[PBEsol] MgOsO4 (Pnc2): volume per atom = 11 A^3/atom
[MVS] S4 Te1 Zr1 (P2/m, no. 10) (remark: doubtful): electron effective mass = 0.66 mₑ
[PET-OMAD-S (machine-learned potential)] Al1 B1 S4 Zn1 (I-4, no. 82): volume per atom = 18 A^3/atom
[PET-OMAD-S (machine-learned potential)] K2 Pt3 Te4 (Fmmm, no. 69): formation enthalpy = -0.5 eV/atom
[r2SCAN+rVV10] As4 Ge1 S1 Te6 (P-3m1, no. 164), on the lattice of GeSb4STe6: minimum optical phonon frequency ω_min at the Γ point (imaginary modes negative) = -117.3 cm^-1
[MACE-MPA-0 (machine-learned potential)] S1 Ti2 (P6₃/mmc, no. 194) (remark: without LO-TO splitting): highest Γ-point phonon frequency = 320 cm^-1
[r2SCAN] ordered Cd₀.₂Zn₀.₈Se₀.₈Te₀.₂ (Cm, no. 8): orientationally averaged effective hole mass (harmonic average) = 0.281 mₑ
[DD-r2SCANH] Br6 K1 Pb2 Tl1 (R3, no. 146), on the lattice of KTlSn2Br6: theoretical smallest direct gap = 4.319 eV